Calculated properties

Task: estimate the r2SCAN+U shifted to the HSE06 gap result for FeIn<sub>2</sub>PuO<sub>8</sub> [Cmmm].
Answer: RI at 589 nm (along a) 2.79, refractive index n<sub>b</sub> at 589 nm 2.45 and refractive index n in the crystallographic c direction at λ = 589 nm 3.64